Simulation summary

We ran HSE06 on an O vacancy near the interface of amorphous Al2O3 on ZnO(11-20) (5.6 Å into the ZnO from interface 2, at a site bonded to 4 Zn) (remark: one site in one model; this method missed its lab check) and found that its (+2/0) charge transition level above the VBM of ZnO is 1.65 eV, its energy from the +2/0 defect transition level up to the ZnO CBM is 0.88 eV, its thermodynamic transition level ε(+2/0) relative to the valence band maximum of amorphous Al₂O₃ is 2.21 eV and its Ec − E(+2/0), amorphous Al₂O₃ is 3.23 eV.